First-principles data

With PET-OMat-S (machine-learned potential), we obtain for Nb2Ti3N5 in Immm, orthorhombic (remark: without LO-TO splitting) an ω_max(Γ) of 561 1/cm.
Calculations on Ru2Ni in Fm-3m, cubic with MACE-MPA-0 (machine-learned potential) (remark: without LO-TO splitting) yield an ω_max(Γ) of 244 1/cm.
Calculations on HfSSe in P3m1, trigonal (+1.5% equibiaxial strain in (0001)) with PBE+D3(BJ) (remark: without LO-TO splitting) yield an ω_max(Γ) of 295 1/cm.
Calculations on Th2N2Te in I4/mmm, tetragonal with PBEsol (remark: without LO-TO splitting) yield an ω_max(Γ) of 540 1/cm.
Calculations on a freestanding sheet of WS2 (tungsten(IV) sulfide) (ε_yy = +2%, other strain components zero, y in-plane and ⊥ shortest lattice vector) with GFN1-xTB (tight binding) (remark: without LO-TO splitting) yield an ω_max(Γ) of 443 1/cm.
Calculations on a freestanding sheet of BO2N (+0.5% in-plane uniaxial strain perpendicular to the shortest lattice vector) with rev-vdW-DF2 (remark: without LO-TO splitting) yield an ω_max(Γ) of 1283 1/cm.
With PBE, we obtain for YRh3C in Pm-3m, cubic (+3% uniaxial deformation along [111], cell otherwise fixed) (remark: without LO-TO splitting) an ω_max(Γ) of 290 1/cm.
With PET-MAD-S 1.6 (machine-learned potential), we obtain for Sr2Ag2AsBi in P-6m2 (remark: without LO-TO splitting) an ω_max(Γ) of 166 1/cm.
With MACE-MPA-0 (machine-learned potential), we obtain for In3Ga2N4As in R3m, rhombohedral (remark: without LO-TO splitting) an ω_max(Γ) of 566 1/cm.
Calculations on RuNiSi4 in R-3m, rhombohedral with MACE-MPA-0 (machine-learned potential) (remark: without LO-TO splitting) yield an ω_max(Γ) of 343 1/cm.
With PET-OMat-S (machine-learned potential), we obtain for a freestanding sheet of MoS2 (moly disulfide) (in-plane ε_xx = ε_yy = +2.4%) (remark: without LO-TO splitting) an ω_max(Γ) of 448 1/cm.
Calculations on ordered Ga0.5Al0.5N in P-6m2, hexagonal with MACE-MPA-0 (machine-learned potential) (remark: without LO-TO splitting) yield an ω_max(Γ) of 615 1/cm.